| Formula | Space group | Theory | Interband contribution to ε2 at 0.5 eV | Interband contribution to ε2 at 0.75 eV | Interband contribution to ε2 at 1 eV | Interband contribution to ε2 at 1.25 eV | Interband contribution to ε2 at 1.5 eV | Interband contribution to ε2 at 2 eV |
|---|---|---|---|---|---|---|---|---|
| Al₃Ba₂Si₂ | C2/m, No. 12 | r²SCAN | 16 | 16 | 12 | 14 | 15 | 17 |
| C₂Pu₂Th | R3̄m, No. 166 | r²SCAN | 50 | 31 | 23 | 24 | 22 | 17 |